crystal & system & functional & greatest force pulling the H back [eV/Å] & rise of the H at the greatest force [Å] & angle of its flight from the normal (as the H comes clear) [degrees] & kinetic energy of its lateral motion (as the H comes clear) [eV] & kinetic energy of the slab (as the H comes clear) [eV] & largest displacement in the slab (as the H comes clear) [Å] \\
\hline
Si(111) with an on-top H monolayer (one per top Si) plus an additional 2.6 HF per nm² & recoil ejection of H from the surface, kick along the outward normal to the H atom, which has 1 H-Si bond to the surface and lies 1.44 Å below the highest atom, 1.15 nm² cell at 0 K, one trajectory after a recoil of 3.88 eV & r²SCAN molecular dynamics & 2.93 & 0.62 & 33 & 0.07 & 0.04 & 0.12 \\